Computed values

atomic O adsorbed on Ru(10-15) precovered with 1.8 acac per nm², 1.69 nm² cell, acac: acetylacetonate
functional: rev-vdW-DF2
remark: this method missed its lab check on clean surfaces; the clean surface's cell may differ in width
adsorption energy relative to that on the clean surface (positive = destabilized): -0.26 eV